Computed values

| Crystal | Symmetry | Theory | G_VRH [GPa] | VRH Young's modulus [GPa] | Poisson's ratio from the Hill-averaged bulk and shear moduli |
|---|---|---|---|---|---|
| BiSbSeTe₂ | P2/m | PBE+D3(BJ) | 24.26 | 60.35 | 0.244 |